Calculated properties

| Crystal | Symmetry | Method | Cell length a [Å] | Unit cell dimension b [Å] | Lattice parameter c [Å] |
|---|---|---|---|---|---|
| Pd3Ag2Sn | C2/m | r2SCAN meta-GGA | 4.275 | 12.48 | 3.716 |